1. La$_{2}$Os$_{4}$GaCu$_{3}$C$_{2}$ [I4mm]: PET-MAD-S 1.6 (machine-learned potential) (remark: doubtful: the cell and its end members may not have kept one structure) alloy formation enthalpy from the P4/mmm parent compounds LaOs$_{2}$Ga$_{2}$C and LaOs$_{2}$Cu$_{2}$C -23.31 meV/atom